DFT results

Within RPBE//r2SCAN+rVV10, the reaction O-Ru(EtCp)* + H2O → O-Ru(OH)* + EtCpH (co-reactant's ligand exchange; following O-H* + Ru(EtCp)(dmpd) → O-Ru(EtCp)* + Hdmpd; the grafted Ru is bonded to one O and one OH of the surface; dmpd = 2,4-dimethylpentadienyl) on low-cristobalite SiO₂(101) with 4.9 single silanol groups per square nanometre (slab model with a 1.63 nm² lateral cell) (remark: not checked against measurements) is found to have an adsorption energy of the reactant before it reacts (negative values mean binding) of -0.46 eV, an E_rxn (separated products vs. separated reactants) of 2.44 eV, a reaction energy from separated reactants to separated products, best site found of 2.53 eV, an energy of reaction from isolated reactants to adsorbed products, before any product desorbs of 0.22 eV and an energy cost of desorbing the gaseous product from the surface of 2.22 eV. Within r2SCAN+rVV10, the etch step (*Si)GeBr3 + HCl(g) → *SiH + GeBr3Cl(g) (HCl breaking the last Ge-Si back bond) on H-terminated Si(111) (one H per surface Si atom) (simulation box with 1.15 nm² in-plane area) (remark: not checked against measurements) is found to have a ΔE_ads prior to reaction (< 0 when bound) of -0.24 eV, an energy of reaction for infinitely separated reactants and products of 0.18 eV, a ΔE_rxn from isolated reactants to adsorbed products (before desorption) of -0.05 eV and an energy required to desorb the volatile reaction product of 0.23 eV.